Computed values

r2SCAN+rVV10 gives the reaction Si-CH3 + H2S → Si-SH + CH4 of one molecule with one Si-CH3 bond in hydrogenated amorphous silicon carbon nitride (SiCN:H) with 39 at.% H (model composition Si36N22C28H54) (at one 1.87 Å bond picked for a low product, with the attacked Si bonded to 2 N and 2 C, and the leaving C to 3 H and 1 Si at angles of 109°, 110° and 114° to the bond, in the product) (remark: the glass is a bond-switching model) a Bader charge of the attacked Si of 2.86 e and a Bader charge of the molecule's S of -0.66 e.
r2SCAN+rVV10 gives the reaction Si-CH3 + H2 → Si-H + CH4 of one molecule with one Si-CH3 bond in hydrogenated amorphous silicon carbide (SiC:H) with 42% H (modelled as Si40C44H60) (at one 1.86 Å bond picked as typical, with the attacked Si bonded to 4 C, and the leaving C to 3 H and 1 Si at angles of 107°, 113° and 114° to the bond, at the transition state) (remark: the glass is a bond-switching model; other bonds change too) a Bader charge of the attacked Si of 2.74 e, a Bader charge of the leaving C of -0.53 e, a Bader charge of the molecule's attacking H of -0.46 e and a Bader charge of the transferred H of 0.12 e.
r2SCAN+rVV10 predicts that the reaction Si-O + H2O → Si-OH + H-O of one molecule with one Si-O bond in amorphous SiO2 (at one 1.65 Å bond picked for a low product, with the attacked Si bonded to 4 O, and the leaving O to 2 Si at an angle of 157° to the bond, before the molecule comes) (remark: a learned potential made the glass) has a Bader charge of the attacked Si of 3.27 e and a Bader charge of the leaving O of -1.64 e.
r2SCAN+rVV10 gives the reaction Si-N + CH3OH → Si-OCH3 + H-N of one molecule with one Si-N bond in SiN:H (amorphous, H content 20 at.%, model Si44N62H26) (at one 1.74 Å bond picked as typical, with the attacked Si bonded to 1 H and 3 N, and the leaving N to 3 Si at angles of 111° and 126° to the bond, before the molecule comes) (remark: the glass is a bond-switching model) a Bader charge of the attacked Si of 3.00 e and a Bader charge of the leaving N of -2.33 e.
r2SCAN+rVV10 gives the reaction Si-O + HF → Si-F + H-O of one molecule with one Si-O bond in fluorosilicate glass (SiOF) with 7% F (modelled as Si36F8O68) (at one 1.62 Å bond picked as typical, with the attacked Si bonded to 4 O, and the leaving O to 2 Si at an angle of 142° to the bond, with the molecule beside it, before it reacts) (remark: the glass is a bond-switching model) a Bader charge of the attacked Si of 3.28 e, a Bader charge of the leaving O of -1.63 e, a Bader charge of the molecule's F of -0.79 e and a Bader charge of the transferred H of 0.77 e.
r2SCAN+rVV10 predicts that the reaction Si-N + H2O → Si-OH + H-N of one molecule with one Si-N bond in glassy Si2N2O (at one 1.79 Å bond picked for a low transition state, with the attacked Si bonded to 4 N, and the leaving N to 3 Si at angles of 93° and 156° to the bond, before the molecule comes) (remark: a learned potential made the glass) has a Bader charge of the attacked Si of 3.08 e and a Bader charge of the leaving N of -2.30 e.
r2SCAN+rVV10 gives the reaction Si-O + H2O → Si-OH + H-O of one molecule with one Si-O bond in amorphous Na2Si2O5 (at one 1.63 Å bond picked as typical, with the attacked Si bonded to 4 O, and the leaving O to 2 Si and 1 Na at angles of 117° and 122° to the bond, before the molecule comes) (remark: a learned potential made the glass) a Bader charge of the attacked Si of 3.26 e and a Bader charge of the leaving O of -1.66 e.
r2SCAN+rVV10 gives the reaction Si-CH3 + HBr → Si-Br + CH4 of one molecule with one Si-CH3 bond in OSG (SiCOH) with two methyl groups per three Si atoms (modeled as Si27C18O45H54) (at one 1.83 Å bond picked as typical, with the attacked Si bonded to 3 O and 1 C, and the leaving C to 3 H and 1 Si at angles of 109°, 110° and 113° to the bond, with the molecule beside it, before it reacts) (remark: the glass is a bond-switching model) a Bader charge of the attacked Si of 3.15 e, a Bader charge of the leaving C of -0.83 e, a Bader charge of the molecule's Br of -0.25 e and a Bader charge of the transferred H of 0.24 e.
r2SCAN+rVV10 predicts that the reaction Si-N + NH3 → Si-NH2 + H-N of one molecule with one Si-N bond in hydrogenated amorphous silicon carbon nitride (SiCN:H) with 21 at.% H (model composition Si46N32C26H28) (at one 1.73 Å bond picked as typical, with the attacked Si bonded to 1 H, 2 N and 1 C, and the leaving N to 3 Si at angles of 123° and 126° to the bond, before the molecule comes) (remark: the glass is a bond-switching model) has a Bader charge of the attacked Si of 2.92 e and a Bader charge of the leaving N of -2.35 e.
r2SCAN+rVV10 predicts that the reaction Si-C + NH3 → Si-NH2 + H-C of one molecule with one Si-C bond in organosilicate glass (SiCOH) with 25% of the bridging O atoms replaced by CH2 (Si32C16O48H32 supercell) (at one 1.87 Å bond picked as typical, with the attacked Si bonded to 2 O and 2 C, and the leaving C to 2 H and 2 Si at angles of 108°, 108° and 120° to the bond, at the transition state) (remark: the glass is a bond-switching model) has a Bader charge of the attacked Si of 3.07 e, a Bader charge of the leaving C of -1.24 e, a Bader charge of the molecule's N of -1.48 e and a Bader charge of the transferred H of 0.49 e.
r2SCAN+rVV10 predicts that the reaction Si-CH3 + HF → Si-F + CH4 of one molecule with one Si-CH3 bond in OSG network (SiCOH) of composition Si30C10O55H30 with a third as many CH3 groups as silicon atoms (at one 1.83 Å bond picked as typical, with the attacked Si bonded to 3 O and 1 C, and the leaving C to 3 H and 1 Si at angles of 110°, 110° and 112° to the bond, before the molecule comes) (remark: the glass is a bond-switching model) has a Bader charge of the attacked Si of 3.17 e and a Bader charge of the leaving C of -0.77 e.
r2SCAN+rVV10 predicts that the reaction Si-N + H2 → Si-H + H-N of one molecule with one Si-N bond in SiOCN (amorphous, 11 at% H, model formula Si40O40N18C10H14) (at one 1.73 Å bond picked for a low transition state, with the attacked Si bonded to 2 O, 1 N and 1 C, and the leaving N to 3 Si at angles of 107° and 135° to the bond, at the transition state) (remark: the glass is a bond-switching model; the highest of 2 saddles; the attacked bond doesn't fully break) has a Bader charge of the attacked Si of 3.02 e, a Bader charge of the leaving N of -2.05 e, a Bader charge of the molecule's attacking H of -0.65 e and a Bader charge of the transferred H of 0.48 e.
r2SCAN+rVV10 predicts that the reaction Si-C + NH3 → Si-NH2 + H-C of one molecule with one Si-C bond in SiBCN (amorphous, 8 at% H, model formula Si28B24N54C8H10) (at one 1.93 Å bond picked for a low transition state, with the attacked Si bonded to 3 N and 1 C, and the leaving C to 2 B and 2 Si at angles of 95°, 112° and 129° to the bond, at the transition state) (remark: the glass is a bond-switching model) has a Bader charge of the attacked Si of 3.09 e, a Bader charge of the leaving C of -2.45 e, a Bader charge of the molecule's N of -1.55 e and a Bader charge of the transferred H of 0.47 e.
r2SCAN+rVV10 predicts that the reaction Si-O + H2O → Si-OH + H-O of one molecule with one Si-O bond in amorphous La2Si2O7 (at one 1.59 Å bond picked as typical, with the attacked Si bonded to 4 O, and the leaving O to 1 Si and 2 La at angles of 95° and 119° to the bond, in the product) (remark: a learned potential made the glass; other bonds change too; the attacked bond doesn't fully break) has a Bader charge of the attacked Si of 3.24 e, a Bader charge of the leaving O of -1.48 e, a Bader charge of the molecule's O of -1.46 e and a Bader charge of the transferred H of 0.67 e.
r2SCAN+rVV10 predicts that the reaction Si-N + H2 → Si-H + H-N of one molecule with one Si-N bond in silicon-rich hydrogenated amorphous silicon nitride (SiN:H) with 13% H (modelled as Si52N56H16) (at one 1.79 Å bond picked for a low transition state, with the attacked Si bonded to 2 N and 2 Si, and the leaving N to 3 Si at angles of 112° and 115° to the bond, before the molecule comes) (remark: the glass is a bond-switching model) has a Bader charge of the attacked Si of 1.44 e and a Bader charge of the leaving N of -2.29 e.